First-principles data

The 36 In atoms in amorphous In-Zn oxide (In:Zn = 1:1) (defect-free, quenched sample 2) was studied in r²SCAN with semicore states (remark: such values missed their lab check, which had only other elements; a learned potential made the glass), where its absolute indium-115 quadrupolar coupling C_Q averaged over all indium atoms equals 220 MHz, its site-averaged magnitude of the ¹¹⁵In NMR quadrupolar coupling C_Q (17 sites with 5 O in the first coordination shell) equals 232 MHz and its site-averaged magnitude of the ¹¹⁵In NMR quadrupolar coupling C_Q (17 sites with 6 O in the first coordination shell) equals 200 MHz. Within r²SCAN with semicore states, the 24 In atoms in low-density a-InGaZnO$_{4}$ (ρ = 4.75 g/cm³) (defect-free quenched configuration #2) (remark: such values missed their lab check, which had only other elements; a learned potential made the glass) is found to have an absolute indium-115 quadrupolar coupling C_Q averaged over all indium atoms of 232 MHz, a site-averaged magnitude of the ¹¹⁵In NMR quadrupolar coupling C_Q (4 sites with 4 O in the first coordination shell) of 211 MHz, a site-averaged magnitude of the ¹¹⁵In NMR quadrupolar coupling C_Q (15 sites with 5 O in the first coordination shell) of 222 MHz and a site-averaged magnitude of the ¹¹⁵In NMR quadrupolar coupling C_Q (5 sites with 6 O in the first coordination shell) of 279 MHz.